First-principles data

Within r2SCAN on r2SCAN+rVV10 geometries, one Xe atom in carbon-doped oxide (SiCOH) with two CH3 for every three Si (amorphous Si27C18O45H54 model) (remark: not checked against measurements; the glass is a bond-switching model) is found to have an energy of solution at the energetically preferred site (w.r.t. the free gas, negative means bound, median of 5 model cells) of 0.10 eV.
One H2 molecule in Si44N62H26 model of a-SiN:H with 20% hydrogen content was studied in PBE0-D3(BJ) on r2SCAN+rVV10 geometries (remark: not checked against measurements; the glass is a bond-switching model), where its energy of solution at the energetically preferred site (w.r.t. the free gas, negative means bound, median of 5 model cells) equals -0.12 eV.